At the r2SCAN+rVV10 level, the tungsten molybdenum telluride WMoTe4 (space group Cm, #8) shows a density of states at the Fermi level with spin-orbit coupling of 0.17 per eV per atom.

According to HSE06, Sn incorporated on the Ga sublattice complexed with W incorporated on the In sublattice in InGaZnO4 (IGZO) (space group P2/m, #10) (an ordered alloy) (remark: Sn_Ga–W_In(+2) can rearrange into a lower defect) has a μ_spin(q = +2) of 2 Bohr magnetons.

According to r2SCAN with HSE06 band edges, a Ta-on-Mg antisite defect in MgTa2O6 (magnesium tantalate) (space group Pbcn, #60) (in the growth that favours it most) (remark: further charges may be stable) has a formation energy with the Fermi level at midgap of -3.28 eV.

At the r2SCAN+rVV10 level, the (0001) face of strontium silver telluride SrAg2Te2 (space group P-3m1, #164) (terminated by Ag over Te) shows an energy of occupied surface states above the valence band maximum of 0.12 eV and a directionally averaged tensile surface stress of -0.8 N/m.